Simulation summary

PuAc2Ba3N6 (C2/m); HSE; calculated bandgap energy: 1.0 eV
BiAg2 (Fd-3m); r²SCAN; Vzz at the Ag nucleus: -10.6 ×10²¹ V/m²; EFG asymmetry parameter η at the Ag site: 0.00; Vzz at the Bi nucleus: 0.00 ×10²¹ V/m²
Fe2Mn (C2/m); r²SCAN; N(EF): 0.57 per eV per atom
HgTl3Na3Cl8 (R-3m); r2SCAN+rVV10; E_hull: 43 meV per atom; cohesive energy (E_coh): 2.93 eV/atom; mass density: 4.67 g/cm3; heat of formation with spin-orbit effects included: -1.444 eV/atom
C2H5ClN4 (P21/c); r2SCAN+rVV10; electron band mass: 6.70 m0
FeCoBrCl4 (C2/m); HSE; calculated bandgap energy: 2.3 eV
BaSr2Ga (Cmcm); r²SCAN; Fermi-level DOS projected onto Ba 5d orbitals (per eV per Ba atom): 0.18; Fermi-level DOS projected onto Sr 4d orbitals (per eV per Sr atom): 0.16; Fermi-level DOS projected onto Ga 4s orbitals (per eV per Ga atom): 0.005; Fermi-level DOS projected onto Ga 4p orbitals (per eV per Ga atom): 0.46
PtCoFeTa (Pmmm); r²SCAN; bare intraband plasma frequency ħω_p: 4.00 eV; lowest bulk plasmon energy: 15.53 eV; αs (opaque sample): 42 %; light transmittance τv of a 10 nm layer: 10 %; hyperbolic bandwidth: 0.00 eV; average imaginary part of the interband relative permittivity (800–2500 nm): 22
RhTlBr6 (C2/m); r2SCAN+rVV10; electron band mass: 1.30 m0
ferroelectric RDP (RbH2PO4); r²SCAN; elastic constant C11: 37.7 GPa; elastic constant C12: 28.8 GPa; elastic constant C13: 14.5 GPa; elastic constant C22: 36.3 GPa; elastic constant C23: 14.6 GPa; elastic constant C33: 54.2 GPa
ZnRu5Si4 (P4/mmm); r²SCAN; 450 nm reflectance: 41 %; 550 nm reflectance: 36 %; 633 nm reflectance: 38 %; 650 nm reflectance: 39 %
ScSr2SbO6 (C2/m); r²SCAN; mass density: 5.58 g/cm3; vs experiment: ScSr2SbO6 (tetragonal): density 5.49 g/cm³